Simulation summary

r²SCAN predicts that Sc$_{4}$AuC$_{2}$Sb in P-6m2 has a d$_{NN}$(Sc–C) of 2.29 Å, a d$_{NN}$(Sc–Au) of 2.90 Å and a d$_{NN}$(Sc–Sb) of 3.09 Å. r²SCAN predicts that Nb$_{3}$Al$_{3}$C in Fd-3m has a d$_{NN}$(Nb–C) of 2.22 Å and a NN Al–Al separation of 2.58 Å.